## Ga4TeSeS2 [#156]
PBE+D3(BJ) results
lattice constant a: 3.775 Å
lattice constant c: 15.86 Å

## ordered Ge1.5Si1.5N4 [#6]
GGA-PBE results
lattice constant a: 7.875 Å
lattice constant b: 3.014 Å
lattice constant c: 7.881 Å